Computed values

[DFT-r2SCAN] CaAg7Ga5 (Imm2): abs. cross section per particle volume (small sphere in water, 400–700 nm) = 13 μm²/μm³, abs. cross section per particle volume (small sphere in water, 700–1350 nm) = 3.0 μm²/μm³
[DFT-r2SCAN] hexagonal LaCu2Al (P63/mmc, No. 194): abs. cross section per particle volume (small sphere in water, 400–700 nm) = 26 μm²/μm³, abs. cross section per particle volume (small sphere in water, 700–1350 nm) = 4.8 μm²/μm³
[DFT-r2SCAN] tetragonal Ti3Cu4Si6 (I4/mmm, No. 139): abs. cross section per particle volume (small sphere in water, 400–700 nm) = 12 μm²/μm³, abs. cross section per particle volume (small sphere in water, 700–1350 nm) = 4.1 μm²/μm³
[r2SCAN+rVV10] CaIn2Bi (I-4m2): abs. cross section per particle volume (small sphere in water, 400–700 nm) = 13 μm²/μm³, abs. cross section per particle volume (small sphere in water, 700–1350 nm) = 3.0 μm²/μm³
[DFT-r2SCAN] orthorhombic Y3Pd3Zn (Cmcm, No. 63): abs. cross section per particle volume (small sphere in water, 400–700 nm) = 28 μm²/μm³, abs. cross section per particle volume (small sphere in water, 700–1350 nm) = 5.3 μm²/μm³
[DFT-r2SCAN] rhombohedral Sr2Mg3In (R-3m, No. 166): abs. cross section per particle volume (small sphere in water, 400–700 nm) = 32 μm²/μm³, abs. cross section per particle volume (small sphere in water, 700–1350 nm) = 4.6 μm²/μm³
[r2SCAN+rVV10] tetragonal Rb2Sc2Bi2S (I4/mmm, No. 139): abs. cross section per particle volume (small sphere in water, 400–700 nm) = 15 μm²/μm³, abs. cross section per particle volume (small sphere in water, 700–1350 nm) = 4.2 μm²/μm³
[DFT-r2SCAN] cubic Gd2Ir2O7 (Fd-3m, No. 227): abs. cross section per particle volume (small sphere in water, 400–700 nm) = 0.91 μm²/μm³, abs. cross section per particle volume (small sphere in water, 700–1350 nm) = 12 μm²/μm³
[r2SCAN+rVV10] Tl3In2Br6 (C2/m): abs. cross section per particle volume (small sphere in water, 400–700 nm) = 4.1 μm²/μm³, abs. cross section per particle volume (small sphere in water, 700–1350 nm) = 0.98 μm²/μm³
[DFT-r2SCAN] WMoSn (I4/mmm): abs. cross section per particle volume (small sphere in water, 400–700 nm) = 6.6 μm²/μm³, abs. cross section per particle volume (small sphere in water, 700–1350 nm) = 1.8 μm²/μm³
[DFT-r2SCAN] tetragonal Au2ZrGe (P4/mmm, No. 123): abs. cross section per particle volume (small sphere in water, 400–700 nm) = 13 μm²/μm³, abs. cross section per particle volume (small sphere in water, 700–1350 nm) = 4.6 μm²/μm³
[DFT-r2SCAN] tetragonal RbKIn2Pb2 (P4mm, No. 99): abs. cross section per particle volume (small sphere in water, 400–700 nm) = 14 μm²/μm³, abs. cross section per particle volume (small sphere in water, 700–1350 nm) = 6.4 μm²/μm³
[r2SCAN+rVV10] tetragonal Ca4SbAs2 (I-42d, No. 122): abs. cross section per particle volume (small sphere in water, 400–700 nm) = 5.1 μm²/μm³, abs. cross section per particle volume (small sphere in water, 700–1350 nm) = 14 μm²/μm³
[DFT-r2SCAN] Ba5MgZn4 (P4/mmm): abs. cross section per particle volume (small sphere in water, 400–700 nm) = 36 μm²/μm³, abs. cross section per particle volume (small sphere in water, 700–1350 nm) = 8.7 μm²/μm³
[DFT-r2SCAN] monoclinic Pd2Cu3 (C2/m, No. 12): abs. cross section per particle volume (small sphere in water, 400–700 nm) = 20 μm²/μm³, abs. cross section per particle volume (small sphere in water, 700–1350 nm) = 4.5 μm²/μm³
[DFT-r2SCAN] orthorhombic Zr5Ir6Zn (Immm, No. 71): abs. cross section per particle volume (small sphere in water, 400–700 nm) = 12 μm²/μm³, abs. cross section per particle volume (small sphere in water, 700–1350 nm) = 4.6 μm²/μm³
[DFT-r2SCAN] Ca2Rh2Ga3 (C2/m): abs. cross section per particle volume (small sphere in water, 400–700 nm) = 19 μm²/μm³, abs. cross section per particle volume (small sphere in water, 700–1350 nm) = 6.8 μm²/μm³
[DFT-r2SCAN] orthorhombic Ti2C (Pnma, No. 62): abs. cross section per particle volume (small sphere in water, 400–700 nm) = 13 μm²/μm³, abs. cross section per particle volume (small sphere in water, 700–1350 nm) = 7.5 μm²/μm³
[DFT-r2SCAN] orthorhombic Y3Pt3Zn (Cmcm, No. 63): abs. cross section per particle volume (small sphere in water, 400–700 nm) = 24 μm²/μm³, abs. cross section per particle volume (small sphere in water, 700–1350 nm) = 5.2 μm²/μm³
[r2SCAN+rVV10] monoclinic Ba2ZnBi6 (C2/m, No. 12): abs. cross section per particle volume (small sphere in water, 400–700 nm) = 17 μm²/μm³, abs. cross section per particle volume (small sphere in water, 700–1350 nm) = 3.9 μm²/μm³
[DFT-r2SCAN] orthorhombic Nb5Ru6Au (Immm, No. 71): abs. cross section per particle volume (small sphere in water, 400–700 nm) = 7.0 μm²/μm³, abs. cross section per particle volume (small sphere in water, 700–1350 nm) = 2.8 μm²/μm³
[DFT-r2SCAN] tetragonal NbAu (P4/mmm, No. 123): abs. cross section per particle volume (small sphere in water, 400–700 nm) = 16 μm²/μm³, abs. cross section per particle volume (small sphere in water, 700–1350 nm) = 5.0 μm²/μm³
[DFT-r2SCAN] tetragonal Fe3Zn4 (I4/mmm, No. 139): abs. cross section per particle volume (small sphere in water, 400–700 nm) = 17 μm²/μm³, abs. cross section per particle volume (small sphere in water, 700–1350 nm) = 4.6 μm²/μm³
[DFT-r2SCAN] trigonal Sc2Ni6Si (P-3m1, No. 164): abs. cross section per particle volume (small sphere in water, 400–700 nm) = 16 μm²/μm³, abs. cross section per particle volume (small sphere in water, 700–1350 nm) = 4.2 μm²/μm³